DFT results

When Co₅IrCu₂Al₆ (space group Pm) is calculated with HSE06 (remark: doubtful: it includes the strain energy of another functional's geometry), the energy of mixing from Co3CuAl3 and Ir3CuAl3 in the R3m structure is -45.15 meV/atom.